At the HISS level, the (010) surface of Ba2ThAg2Se5 (C2/m) (6.5 Å film) shows a calculated band-gap energy of 1.9 eV.

Measurements on MgTiO3 (R3c) find a = 5.077, c = 13.716 Å (LiNbO3-type, quenched from 21 GPa and 1600 °C, measured at ambient pressure, powder X-ray diffraction). According to DFT-HSE06, LiNbO3-type MgTiO3 (R3c) has a lattice parameter a of 5.060 Å and a c-axis lattice parameter of 13.70 Å.

According to DFT-PBEsol, Sr2CoAuN (strontium cobalt gold nitride) (P4/mmm, tetragonal) has a density of states within about 0.4 eV of the Fermi energy of 0.437 states/eV per atom.

At the PET-MAD-S 1.6 (machine-learned potential) level, a neutral Hf vacancy defect (6-fold site) in intermetallic Hf2Pd (Fd-3m, cubic) (Pd-rich case, periodic cell with 24 atoms) shows a defect formation enthalpy ΔH_f of 2.1 eV.

Measurements on Mn3O4 (hausmannite, I41/amd) find an ordered moment of 3.64 μB (for Mn, 4.7 K, octahedral B site). At the AM05 level, Mn3O4 (trimanganese tetraoxide) (I41/a, tetragonal) shows a largest atomic spin magnetic moment of 4.282 μB.

At the DFT-HSE06 level, a (100) slab of SrInP (strontium indium phosphide) (P4/nmm, tetragonal) (6.4 Å thick film) shows a calculated band-gap energy of 0.0 eV.

According to DFT-r2SCAN, a (100) slab of MgCdZn4O6 (magnesium cadmium zinc oxide) (C2/m, monoclinic) (6.5 Å thick film) has an electron affinity χ of 4.3 eV.

According to DFT-PBEsol, a neutral Nb-on-W antisite in Ta2NbWC2 (tantalum niobium tungsten carbide) (P3m1, trigonal) (24-site supercell) has a density of states within about 0.4 eV of the Fermi energy of 0.341 states/eV per atom.